First-principles data

At the r2SCAN with independent particles and HSE06's gap, at long wavelengths level, Cu2ZnSiTe3S (Cm) shows a static birefringence Δn (IPA) of 0.156 and a long-wavelength refractive index (IPA) of 2.96.
Experimentally, GeTe (distorted rock-salt, R3m) has a refractive index of 6 (electronic part, low-frequency (long-wavelength) limit). At the r2SCAN+rVV10 with independent particles and HSE06's gap, at long wavelengths level, γ-GeTe (Pnma) shows a static birefringence Δn (IPA) of 0.506 and a long-wavelength refractive index (IPA) of 6.87.
According to r2SCAN with independent particles and HSE06's gap, at long wavelengths, monoclinic W15Te6Se10S14 (#8) has a static birefringence Δn (IPA) of 0.531 and a long-wavelength refractive index (IPA) of 3.55.
According to r2SCAN with independent particles and HSE06's gap, at long wavelengths, rhombohedral Ag2TaNbO6 (#146) has a static birefringence Δn (IPA) of 0.058 and a long-wavelength refractive index (IPA) of 2.30.
According to r2SCAN+U with independent particles and r2SCAN+U's gap, at long wavelengths, monoclinic MgBeTi2V2O8 (#4) has a static birefringence Δn (IPA) of 0.625 and a long-wavelength refractive index (IPA) of 2.64.
According to r2SCAN with independent particles and HSE06's gap, at long wavelengths, rhombohedral Y3Zr9Pt9Au3Sb16 (#160) has a static birefringence Δn (IPA) of 0.146 and a long-wavelength refractive index (IPA) of 5.00.
At the r2SCAN+U with independent particles and r2SCAN+U's gap, at long wavelengths level, monoclinic V2O3 (#15) shows a static birefringence Δn (IPA) of 0.514 and a long-wavelength refractive index (IPA) of 2.77.
At the an independent-particle absorption spectrum (r2SCAN, shifted to HSE06's gap) level, tetragonal Nb2VO6 (#136) shows a static birefringence Δn (IPA) of 0.256, a long-wavelength refractive index (IPA) of 3.52, an electronic contribution to the relative permittivity at the independent-particle level of 12.42, a theoretical maximum solar cell efficiency for a film 50 nm thick of 18.8 % and a computed energy of the absorption threshold above the fundamental gap of 0.05 eV.